HgBeS2 (I-42d), S vacancy by DD-RSH-CAM => (0/2+) thermodynamic transition level above the valence band edge 1.37 eV, (0/2+) thermodynamic transition level below the conduction band edge 1.48 eV
Li4Ca2MgSi2N6 (C2/m), P on Si's site by r2SCAN with HSE06 band edges (remark: further charges may be stable) => (−/+) thermodynamic transition level above the valence band edge 3.55 eV, (−/+) thermodynamic transition level below the conduction band edge 1.04 eV
monoclinic zinc metaarsenite (P2₁/c, No. 14), Dy_Zn defect by HSE06 (remark: 4f levels left out) => (0/+) thermodynamic transition level above the valence band edge 3.68 eV, (0/+) thermodynamic transition level below the conduction band edge 1.17 eV, (−/0) thermodynamic transition level above the valence band edge 3.75 eV, (−/0) thermodynamic transition level below the conduction band edge 1.09 eV
triclinic Cs₄Re₆(CN)₄S₉ (P-1, No. 2), (0 1 -1) surface plane, outermost layer N, subsurface N and Cs, from the bulk band edges by HSE06 => CBM depth below vacuum 2.47 eV
Mg2CdZn2Se5 (Imm2), (010) surface, ending in ZnSe over CdSe, from the bulk band edges by HSE06 => ionization potential 6.43 eV
calcium metagermanate wollastonite (P-1, No. 2), (0 0 1) surface plane, outermost layer O, subsurface Ca and GeO by r2SCAN => surface energy γ 0.71 J/m²
Cd4Te3Se (Pmm2), (010) surface, ending in CdTe over CdTe and CdSe and, on the other side, ending in CdTe over CdSe by r2SCAN+rVV10 => mean E_surf 0.38 J/m², mean tensile surface stress averaged over in-plane directions 0.4 N/m
tetragonal VNi₃Al₂ (P4/mmm, No. 123) by r2SCAN => nearest-neighbour Ni–Al distance 2.46 Å, nearest-neighbour V–Ni distance 2.56 Å